With r²SCAN+rVV10 and PBEsol+U, we obtain for 2H-CrS2 (space group P63/mmc) a strongest infrared line of 399 cm-1, a strongest infrared line's intensity of 260 km/mol, a total infrared intensity of 262 km/mol and a highest polar longitudinal frequency of 460 cm-1.